rhombohedral Bi4Se3Te3 (space group R3m)
functional: r²SCAN+rVV10
κ-weighted median phonon MFP (r2SCAN, BTE, 300 K): 38.5 nm
mean κ_lat at 300 K with no phonon–isotope scattering (r2SCAN phonon BTE): 1.59 W/(m·K)
four-phonon (4ph) share of scattering among the phonons responsible for heat transport at 300 K from the Peierls–Boltzmann equation in r2SCAN: 7.0 %